formula & system & method & remark & quadrupole coupling eQVzz/h of ¹⁴N [MHz] \\
\hline
β-silicon nitride & point defect N$_{\mathrm{i}}$, charge 0, spin 1/2, about Cs symmetry, nucleus: N with 1 N at 1.31 Å and 2 Si at 1.70 to 1.75 Å, part of the defect, 1.31 Å from the atom with the most spin & r2SCAN on HSE06 geometries & the sign means little, as η is near 1 & 2.93 \\